Calculated properties

1. CoZnCa$_{4}$Si$_{4}$O$_{14}$ [P-4, tetragonal]: r2SCAN+U energy above the hull (EAH) 11 meV per atom, mass per unit volume 3.37 g/cc